{"formula": "a-InGaZnO4 at a low density of 5.53 g/cm³", "case": "O atom (bonded to 1 In and 2 Ga at 1.83 to 2.14 Å), no defects, quench #6", "xc": "LAK on r2SCAN geometries", "remark": "such values missed their lab check; a learned potential made the glass", "¹⁷O C_Q [MHz]": 4.74}